Calculated properties

cubic zinc sulfide, carbon substituting for zinc
functional: HSE
shortest C–S bond length, q = +2: 1.73 Å
C displacement from the ideal lattice site, charge state +2: 0.67 Å
shortest C–S bond length, q = +1: 1.78 Å
C displacement from the ideal lattice site, charge state +1: 0.61 Å
shortest C–S bond length, q = 0: 1.68 Å
C displacement from the ideal lattice site, charge state 0: 1.72 Å